{"compound": "As₂CaCu₂(1 0 0) surface", "space_group": "No. 129", "system": "4.1 Å thin film", "method": "HSEsol", "calculated band gap [eV]": 0.0}
{"compound": "AuLa₄Ru(0 1 0) surface", "space_group": "No. 15", "system": "12.7 Å thin film", "method": "HSE06", "calculated band gap [eV]": 0.0}
{"compound": "Sc3HfN4", "space_group": "Cmmm", "method": "PBEsol", "calculated band gap [eV]": 0.0}
{"compound": "Al₂Au₂Zr(1 0 0) surface", "space_group": "No. 129", "system": "8.1 Å thin film", "method": "PBEsol", "calculated band gap [eV]": 0.0}
{"compound": "YZn2Ge2", "space_group": "Cmcm", "system": "(110) surface, 7.8 Å film", "method": "HSE06", "calculated band gap [eV]": 0.0}
{"compound": "Cu₂La", "system": "(110)-oriented film, ~13 Å thick", "method": "HSE06", "calculated band gap [eV]": 0.0}
{"compound": "BaGa₃(10-11) surface", "space_group": "No. 194", "system": "14.5 Å thin film", "method": "r²SCAN", "calculated band gap [eV]": 0.0}
{"compound": "Co₃Ge₃Si", "space_group": "No. 8", "method": "LDA", "calculated band gap [eV]": 0.0}